## hydroxylated monoclinic ZrO2(-111), with 4.5 bridging OH per nm², surface Zr atom (bonded to 6 O and H; 1.8 Å below the adsorbate-free surface's top heavy atom) beside intact adsorbed SiH2(NEt2)2, coverage 0.75 per nm²
r²SCAN ΔSCF on r²SCAN+rVV10 geometries results
remark: its lab check passed, but had no case like this; its calibration, in a metal, may not carry over; a bond of the surface opens; less sure for a transition metal in a compound
Zr 3d5/2 BE (vs. E_vac of the adsorbate-free surface, one-point calibration to experiment): 186.19 eV

## amorphous oxide of In and Zn in the atomic ratio 2:1, In atom (with a share of the trapped electrons; neighbours O at 2.14, 2.16 and 2.16 Å; H at 2.01 Å; nearest metal Zn at 2.76 Å; 1.71 Å from the defect) at an O vacancy holding one H (charge -1; as H on metal; the missing O was bonded to 4 In; nearest metals In at 1.7 Å, In at 2.4 Å, In at 2.5 Å, In at 2.5 Å and Zn at 2.8 Å)
DFT (r2SCAN) results
remark: a learned potential made the glass; it may ionize in a larger cell; metals trap two of the electrons, and in HSE06 such forms are almost never as stable as charge +1; includes a lasting rearrangement of the glass
number of s electrons gained within the atom's sphere on introducing the defect: 0.09

## glassy GeS2, one NH3 molecule, at the minimum-energy site of one simulation cell, centre 1.3 Å from the closest atom of the guest-free glass, closest contact N···Ge = 1.98 Å
r²SCAN+rVV10 results
remark: not checked against measurements; a learned potential made the glass
solution energy E_sol (gas-phase reference, negative = bound): -1.10 eV
ZPE correction to the solution energy: 0.13 eV

## cubic BAs, Ti-on-B substitution, spin state with total moment 0 μB for defect charge +1 and 1 μB for defect charge 0, metastable form of the defect at charge +1
DD-r²SCAN results
remark: such values missed their lab check
relaxation energy in charge state +1, from the equilibrium geometry of charge state 0: 0.04 eV
Huang–Rhys factor in charge state +1, starting from the geometry of charge state 0: 1.2
ħω_eff, charge state q = +1, along the +1/0 configuration coordinate: 30 meV
relaxation energy in charge state 0, from the equilibrium geometry of charge state +1: 0.04 eV
Huang–Rhys factor in charge state 0, starting from the geometry of charge state +1: 1.2
ħω_eff, charge state q = 0, along the +1/0 configuration coordinate: 30 meV

## hydroxylated (101) face of α-cristobalite SiO2 with 4.9 OH nm⁻² present as single silanols, band of the torsion of OH bonded to Ru (mixed with the torsion of OH bonded to Si; one mode per cell) at the reacting site after the step O-Ru(C5H5)* + H2O → O-Ru(OH)* + CpH (earlier: RuCp2 binds at O-H and loses Cp as CpH), supercell cross-section 1.6 nm²
rev-vdW-DF2 results
remark: such values missed their lab check in r2SCAN+rVV10; the product may have lower forms; less sure, as it couples to atoms that were held
harmonic frequency ω: 435 cm⁻¹

## gas-phase silylation Co(tmeda)Cl2 + SiH2Cl2 → Co(SiHCl2)(tmeda)Cl + HCl, tmeda: tetramethylethylenediamine
ωB97X-D3(BJ) results
Co-Si bond length in the first product (bond formed by the reaction): 2.39 Å
first-product Mayer bond order for the newly created Co–Si bond: 0.88
Hirshfeld stockholder charge on the first product's cobalt atom: 0.18 e
new H–Cl bond length in the second product: 1.28 Å
H-Cl Mayer BO (bond formed, product 2): 0.99

## amorphous HfO2 sandwiched between TaN(001) electrodes with 4.8 additional O atoms/nm², N atom (bonded to 5 Ta at 2.18 to 2.29 Å; 3.2 Å from the defect's centre; in the electrode's outer plane) at N on O's site (2.1 Å into the amorphous HfO2 from the electrode's outer plane) in a stack
LAK ΔSCF on r²SCAN geometries results
remark: atoms' shifts narrowly missed their lab check; one small model of the interface; the stack has a lower, rebuilt form; includes a wider rearrangement of the stack
N 1s chemical shift relative to the same atom in the absence of the defect: 0.47 eV

## reaction Cu(P(CH3)3)(acac)* + O* → Cu(P(CH3)3)* + CH3C(O)2CHC(CH3)O* on Cu(111), acac: acetylacetonate
rev-vdW-DF2 results
remark: the saddle is only one stage's, and another may be higher; DFT didn't follow the whole path
length of the breaking Cu-O bond in the transition state: 2.57 Å
d_TS(C-O), forming bond: 1.42 Å
imaginary frequency of the transition state (magnitude, rigid slab): 41 cm⁻¹
transition-state net Bader charge of the adsorbate: -1.23 e
zero-point energy correction to the forward activation energy: 0.00 eV